formula, system, theory, remark, result
atomic Cl adsorbed on Si-terminated CoSi2(111) precovered with 3.4 (EtCp) per nm², 1.49 nm² cell, rev-vdW-DF2, the layer rearranges into a lower form than its reference, shortest Cl–Si bond length between adsorbate and surface 2.18 Å
atomic Cl adsorbed on Si-terminated C54-TiSi2(111) precovered with 15.4 F per nm², supercell area of 1.36 nm², rev-vdW-DF2, the surface itself rearranges; the layer rearranges into a lower form than its reference; the layer has a lower arrangement that the search missed; may include a further rebuilding of the surface, shortest Cl–Si bond length between adsorbate and surface 2.09 Å
WCl5 adsorbed on bare β-Si3N4(0001), "coverage 0.67 per nm², intact", r²SCAN+rVV10, "partly dissociated, with a bond stretched by over 18%; the surface is metastable, as it has a lower form", shortest bond from adsorbate Cl to surface Si 2.06 Å; shortest bond from adsorbate W to surface N 1.90 Å; largest change in tungsten-chlorine bond length on adsorption 0.609 Å
adsorbed atomic Cl on Si-terminated NbSi2(10-12) precovered with SiCl at 3.9 × 10¹⁴ cm⁻², supercell area of 1.53 nm², rev-vdW-DF2, -, shortest Cl–Si bond length between adsorbate and surface 2.17 Å; shortest Cl–Nb bond length between adsorbate and surface 2.71 Å